Computed values

free-standing SnO2 in the rutile structure (P42/mnm, (110) slab, thickness = 6 cation layers), 2×1 cell with bare faces: 1 Zn substituted for Sn, 1 V_O, 43 Å² cell, dopant layer = 2nd cation layer from the surface | PBEsol on r²SCAN+rVV10 geometries (remark: not checked against measurements) | solution energy (taking up wurtzite ZnO and giving off rutile SnO2): 2.040 eV per Zn | change in vacuum-level offset upon doping (face nearer the dopants minus far face): -0.04 eV